DD-RSH-CAM predicts that a Se monovacancy (V(Se)) in magnesium cadmium zinc selenide (Mg2CdZnSe4) [I-42m, tetragonal] has a transition level (+2/0) above Ev of 2.03 eV and a transition level (+2/0) below Ec of 1.42 eV.
r2SCAN with HSE06 band edges gives a substitutional As dopant (As(Si)) in open-framework Si (Si24) (Wyckoff site 8f, x = 0, y = 0.24, z = 0.05) a donor level (+1/0) above Ev of 1.00 eV and a donor level (+1/0) below Ec of 0.03 eV. Experiment gives Si (Fd-3m) a defect level below the conduction band of 0.054 eV (for As, donor, shallow).